Calculated properties

Formula	Symmetry	System	Theory	Remark	Result
Sn$_{4}$Se$_{5}$S$_{3}$	Cm	isolated sheet, 1L	LDA	doubtful	electron affinity 5.59 eV
(100) TaVO$_{4}$ surface	I$\bar{4}$m2	thickness t = 5.8 Å	r2SCAN+rVV10	doubtful: it includes the strain energy of another functional's geometry	surface energy 1.42 J/m²
SnGe$_{3}$Si$_{2}$N$_{8}$	Pm	neutral N vacancy (site 3 of 8), 42-site supercell	r²SCAN	-	largest spin moment on one atom 0.065 μB
MoWNb$_{2}$S$_{8}$	P$\bar{6}$m2	-	rev-vdW-DF2	-	lattice constant a 3.242 Å; lattice constant c 24.43 Å
β-NaS	P63/mmc	(11-20) surface, 11.3 Å film	PBEsol	-	ionization potential 4.16 eV
In$_{4}$P$_{3}$As	Pm	Ge replacing P (site 3 of 3), 1 out of 12	optB86b-vdW	-	calculated gap between filled and empty levels 0.000 eV
(010) orthorhombic iron tetraboride surface	-	thickness t = 5.3 Å	MACE-MPA-0 (machine-learned potential)	-	surface energy 3.33 J/m²
Ca3S2Se	P-6m2	(11-20) surface, 6.0 Å film	HSE06@PBE	-	ionization potential 4.96 eV
TaPbSe2	P-6m2	W substituting for Ta, 11.1% W	PBEsol	doubtful	density of states within about 0.4 eV of the Fermi level 0.323 states/eV per atom
Al$_{2}$Ga$_{2}$As$_{3}$Sb	R3m	neutral Al vacancy (next to 1 As and 3 Sb), 32-site supercell	PBE	-	mean outward shift of the defect site's first shell of neighbours -0.308 Å; largest shift of a host atom 0.350 Å
AlInN$_{2}$	P3m1	neutral In vacancy (site 3 of 3), 36-site supercell	PBEsol	doubtful: the moment doesn't fit the electron count, so bands are partly filled on this k-mesh	net spin moment of the cell 2.714 μB; largest spin moment on one atom 0.507 μB
nickel gallium sulfide	-	neutral S vacancy (4-fold site) in a sheet, 28-site supercell	PBEsol	doubtful	work function 5.06 eV
AlIn$_{3}$N$_{2}$P$_{2}$	Cmm2	Hg replacing In (site 2 of 2), 8.33% Hg substitution	vdW-DF2	-	density of states within about 0.4 eV of the Fermi level 0.134 states/eV per atom
Co2NiSi6	P-3m1	(11-20) surface, 5.7 Å film	PBEsol	-	surface energy 1.89 J/m²
Ge$_{3}$C	P3m1	-	PET-OMat-S (machine-learned potential)	-	lowest optical phonon at the zone centre (negative if imaginary) 76.19 cm⁻¹
GaNbO4	C2/m	(001) surface, 12.6 Å film	optB88-vdW	-	electron affinity 3.91 eV